Simulation summary

An In atom (bonded to 5 O at 2.07 to 2.22 Å) in amorphous InGaZnO4 (defect-free, quenched sample 4) was studied in LAK on r²SCAN geometries (remark: such values missed their lab check, which had only other elements; a learned potential made the glass; the sign means little, as η is near 1), where its quadrupole coupling C_Q of ¹¹⁵In equals 247 MHz.